Q: What does HSE06 give for the point defect Va_Cu^{0} (4-fold site) in Sr2PdCu3Sn4 in P-4m2 (pure-element reservoirs, 30-atom supercell) (remark: doubtful: it includes the strain energy of another functional's geometry)?
A: The formation energy is 0.6 eV.

Q: What does HSE06+D3(BJ) give for a neutral S interstitial in Mo4S5Te3 in Pm (24-atom cell, from the pure elements) (remark: doubtful: it includes the strain energy of another functional's geometry)?
A: The formation energy is 0.4 eV.

Q: What does PET-MAD-S 1.6 (machine-learned potential) give for the point defect F_i^{0} in HPbOI in C2/m (pure-element reservoirs, 32-atom supercell) (remark: doubtful: it includes the strain energy of another functional's geometry)?
A: The formation energy is -1.2 eV.

Task: estimate the SG4 result for the point defect Au_Sn^{0} in AgAu3Sn in C2/c (pure-element reservoirs, 30-atom supercell) (remark: doubtful: it includes the strain energy of another functional's geometry).
Answer: formation energy 0.5 eV